PaAl4 (space group Cmcm, #63) by r2SCAN → magnetic moment 0.00 μB/atom